Q: What does r²SCAN+U give for CsTlUBr6 (space group P-31c)?
A: The magnetisation is 0.056 T.

Q: What does r²SCAN give for Fe3Pd4Cu (space group I4/mmm)?
A: The magnetisation is 1.19 T and the spin polarisation at Fermi level is -62 %.

Task: estimate the r²SCAN+U result for LiCr2AsO6 (space group R3).
Answer: magnetisation 0.73 T

Q: What does r²SCAN give for MnRh5Ir2 (space group I4/mmm)?
A: The magnetisation is 0.32 T and the spin polarisation at Fermi level is 17 %.